Calculated properties

amorphous SiO2 with 4.1 OH per 100 Å² of surface, reaction O-[C10H23Si]* + Ru(EtCp)2 → O-Ru(EtCp)* + [C10H23Si]EtCp (Ru(EtCp)2 = bis(ethylcyclopentadienyl)ruthenium) at a full inhibitor layer of (dimethylamino)dimethyl(octyl)silane (bound by SiMe2(nOct)(NMe2) + H* → SiC10H23* + C2H7N; 2.8 per nm²), surface cell area 1.45 nm² / r²SCAN+rVV10 (remark: not checked against measurements; a structure isn't fully relaxed; from a constrained structure, not a true saddle; one patch of a glass that a learned potential made; the slab has a lower form) / transition-state energy (relative to the separated reactants): 4.46 eV / activation barrier (from the adsorbed state): 5.54 eV
bare Cu(111), reaction TiI4 → TiI3* + I* at a full inhibitor layer of aniline (bound by aniline → C6H6N* + ½ H2; 5.4 per nm²), less one molecule per cell,, 1.48 nm² cell / r²SCAN+rVV10 / Bader charge of the reacting Cu atom at the transition state: 0.00 e / Bader charge of the reacting Ti atom at the transition state: 1.65 e / Bader charge of the reacting I atom at the transition state: -0.49 e
amorphous HfO2 with 6.7 OH per 100 Å² of surface, reaction [C6H4N3]* + HfCp(NMe2)3 → NMe2* + [C6H4N3]Hf(C5H5)(NMe2)2* (HfCp(NMe2)3 = (cyclopentadienyl)tris(dimethylamido)hafnium) at a full inhibitor layer of benzotriazole (bound by benzotriazole + OH* → C6H4N3* + H2O; 4.2 per nm²), 1.19 nm² surface unit cell, gas-phase pressure of 10 Pa / transition-state theory on optB88-vdW//r²SCAN+rVV10 (remark: not checked against measurements; a higher saddle may lie on the way; a product has no bond to the surface, and might desorb; from a constrained structure, not a true saddle; one patch of a glass that a learned potential made; with estimated vibrations) / log10 of the reverse rate constant in s⁻¹ (250 °C): -11.1
pristine TiN(100), reaction Co(CO)3(NO) → Co(CO)3* + NO* at a full inhibitor layer of butanethiol (bound by BuSH → C4H9S* + ½ H2; 5.6 per nm²), surface cell area 1.78 nm² / r²SCAN+rVV10 (remark: not checked against measurements; other bonds change too; the inhibitors move aside, over an unknown barrier; the reference layer relaxed to a lower form) / reaction energy (from the separated reactants to the adsorbed products): 1.83 eV